First-principles data

Within r2SCAN+rVV10, a film of hexagonal Mg (0001) on tetragonal SrTiN2 (001) is found to have a minimum interfacial distance of 2.18 Å and an interfacial dipole of 2.40 eV.

a film of fcc Rh (111) on orthorhombic SrCaGe (001) was studied in r2SCAN+rVV10, where its minimum interfacial distance equals 2.41 Å and its interfacial dipole equals 2.76 eV.